At the DFT (r2SCAN) level, tetragonal Sc₂Mg₂CuAuZn₂ (P-4m2) shows a shear modulus of 42.7 GPa, a Young's modulus of 110 GPa, a Poisson ratio of 0.28, a density of 6.36 g/cm³, a hydrostatic bulk modulus of 84.8 GPa and a universal anisotropy index of 1.6.
At the DFT (r2SCAN) level, monoclinic BiGaO₃ (P2₁/c) shows a shear modulus of 30.9 GPa, a Young's modulus of 78.0 GPa, a Poisson ratio of 0.26, a density of 7.60 g/cm³, a hydrostatic bulk modulus of 41.8 GPa and a universal anisotropy index of 3.1.
At the DFT (r2SCAN) level, HfNi4Al3 (R-3m) shows a shear modulus of 59.3 GPa, a Young's modulus of 159 GPa, a Poisson ratio of 0.34, a density of 7.99 g/cm³, a hydrostatic bulk modulus of 171 GPa and a universal anisotropy index of 1.6.
At the DFT (r2SCAN) level, orthorhombic KYMo₂O₈ (Pbcn) shows a shear modulus of 18.4 GPa, a Young's modulus of 46.8 GPa, a Poisson ratio of 0.28, a density of 4.00 g/cm³, a hydrostatic bulk modulus of 30.2 GPa and a universal anisotropy index of 1.5. Experimentally, it has a density of 4.1 g/cm³ (orthorhombic, directly measured).
At the DFT (r2SCAN) level, Ca2Zn4InGe3 (P-4m2) shows a shear modulus of 32.3 GPa, a Young's modulus of 83.2 GPa, a Poisson ratio of 0.29, a density of 5.64 g/cm³, a hydrostatic bulk modulus of 65.6 GPa and a universal anisotropy index of 0.26.
At the DFT (r2SCAN) level, HfPt5Al (P4/mmm) shows a shear modulus of 95.7 GPa, a Young's modulus of 250 GPa, a Poisson ratio of 0.31, a density of 17.4 g/cm³, a hydrostatic bulk modulus of 215 GPa and a universal anisotropy index of 0.24.
According to r2SCAN+rVV10, rhombohedral TlEuS₂ (R-3m) has a shear modulus of 22.8 GPa, a Young's modulus of 58.4 GPa, a Poisson ratio of 0.28, a density of 6.58 g/cm³, a hydrostatic bulk modulus of 44.6 GPa and a universal anisotropy index of 0.80.
At the DFT (r2SCAN) level, orthorhombic La₂CuIn₃ (Pmm2) shows a shear modulus of 34.9 GPa, a Young's modulus of 87.6 GPa, a Poisson ratio of 0.25, a density of 7.09 g/cm³, a hydrostatic bulk modulus of 56.0 GPa and a universal anisotropy index of 0.70.
According to DFT (r2SCAN), 4H-BaRhO₃ has a shear modulus of 53.3 GPa, a Young's modulus of 140 GPa, a Poisson ratio of 0.31, a density of 6.95 g/cm³, a hydrostatic bulk modulus of 122 GPa and a universal anisotropy index of 0.22.
According to DFT (r2SCAN), tetragonal Sr₂AuGa₃Sn₄ (P-4m2) has a shear modulus of 14.5 GPa, a Young's modulus of 39.9 GPa, a Poisson ratio of 0.37, a density of 6.75 g/cm³, a hydrostatic bulk modulus of 52.1 GPa and a universal anisotropy index of 1.3.
At the DFT (r2SCAN) level, hexagonal BaSr₂Al₅ (P6₃/mmc) shows a shear modulus of 29.7 GPa, a Young's modulus of 71.9 GPa, a Poisson ratio of 0.21, a density of 3.41 g/cm³, a hydrostatic bulk modulus of 41.3 GPa and a universal anisotropy index of 0.03.
According to DFT (r2SCAN), tetragonal La₂CoPdC (P4/mmm) has a shear modulus of 36.2 GPa, a Young's modulus of 96.2 GPa, a Poisson ratio of 0.33, a density of 7.35 g/cm³, a hydrostatic bulk modulus of 92.5 GPa and a universal anisotropy index of 3.2.
At the DFT (r2SCAN) level, Zr4TiSiSb2 (I4/mcm) shows a shear modulus of 66.8 GPa, a Young's modulus of 170 GPa, a Poisson ratio of 0.28, a density of 7.03 g/cm³, a hydrostatic bulk modulus of 127 GPa and a universal anisotropy index of 0.32.
At the DFT (r2SCAN) level, tetragonal IrPt₃Zn₄ (P4/mmm) shows a shear modulus of 66.8 GPa, a Young's modulus of 181 GPa, a Poisson ratio of 0.35, a density of 15.4 g/cm³, a hydrostatic bulk modulus of 201 GPa and a universal anisotropy index of 1.7.
At the DFT (r2SCAN) level, tetragonal V₂CrCo (P4/mmm) shows a shear modulus of 95.9 GPa, a Young's modulus of 243 GPa, a Poisson ratio of 0.27, a density of 7.27 g/cm³, a hydrostatic bulk modulus of 173 GPa and a universal anisotropy index of 0.09.
At the r2SCAN+rVV10 level, hexagonal Ba₂PdCuBi₂ (P-6m2) shows a shear modulus of 24.0 GPa, a Young's modulus of 61.9 GPa, a Poisson ratio of 0.29, a density of 7.74 g/cm³, a hydrostatic bulk modulus of 46.7 GPa and a universal anisotropy index of 0.28.
At the DFT (r2SCAN) level, cubic Co₅MnSe₈ (F-43m) shows a shear modulus of 43.6 GPa, a Young's modulus of 112 GPa, a Poisson ratio of 0.29, a density of 6.36 g/cm³, a hydrostatic bulk modulus of 88.3 GPa and a universal anisotropy index of 0.12.
At the DFT (r2SCAN) level, tetragonal ordered Hf₀.₅Ti₀.₅CuSi₂ (P4mm) shows a shear modulus of 94.7 GPa, a Young's modulus of 232 GPa, a Poisson ratio of 0.23, a density of 6.75 g/cm³, a hydrostatic bulk modulus of 140 GPa and a universal anisotropy index of 0.48.
According to DFT (r2SCAN), tetragonal ZrMnGe (P4/nmm) has a shear modulus of 79.2 GPa, a Young's modulus of 195 GPa, a Poisson ratio of 0.23, a density of 6.94 g/cm³, a hydrostatic bulk modulus of 119 GPa and a universal anisotropy index of 0.41.
According to DFT (r2SCAN), cubic MgTiPtZn (F-43m) has a shear modulus of 50.5 GPa, a Young's modulus of 135 GPa, a Poisson ratio of 0.33, a density of 8.90 g/cm³, a hydrostatic bulk modulus of 133 GPa and a universal anisotropy index of 2.5.
According to r2SCAN+U, CsFe2P5O16 (Pc) has a shear modulus of 34.7 GPa, a Young's modulus of 84.9 GPa, a Poisson ratio of 0.22, a density of 3.20 g/cm³, a hydrostatic bulk modulus of 49.7 GPa and a universal anisotropy index of 0.27.
According to DFT (r2SCAN), orthorhombic Y₂CoC₄ (Ibam) has a shear modulus of 67.3 GPa, a Young's modulus of 175 GPa, a Poisson ratio of 0.30, a density of 5.24 g/cm³, a hydrostatic bulk modulus of 144 GPa and a universal anisotropy index of 0.73.
At the DFT (r2SCAN) level, orthorhombic Sc₆NiIr₅ (Cmmm) shows a shear modulus of 66.8 GPa, a Young's modulus of 177 GPa, a Poisson ratio of 0.32, a density of 10.9 g/cm³, a hydrostatic bulk modulus of 167 GPa and a universal anisotropy index of 0.46.
According to DFT (r2SCAN), LaCrSe3 (Pnma) has a shear modulus of 41.3 GPa, a Young's modulus of 105 GPa, a Poisson ratio of 0.27, a density of 6.23 g/cm³, a hydrostatic bulk modulus of 74.8 GPa and a universal anisotropy index of 0.45.